* BH2OCH(CH2N(CH3)2)(CH3)* → BHOCH(CH2N(CH3)2)(CH3)* + H* on the Ni(111) surface: r²SCAN+rVV10//rev-vdW-DF2 (remark: the same calculation in rev-vdW-DF2 missed its lab check) activation barrier from the adsorbed reactant 0.04 eV, energy of the transition state relative to the gas-phase reactant -2.05 eV
* loss of one H atom from adsorbed SiHI to the surface, forming SiI* and H*, on Si-terminated MoSi2(112) in the tetragonal phase: optB88-vdW//rev-vdW-DF2 (remark: the same calculation in rev-vdW-DF2 missed its lab check; the surface itself rearranges) activation barrier from the adsorbed reactant 0.61 eV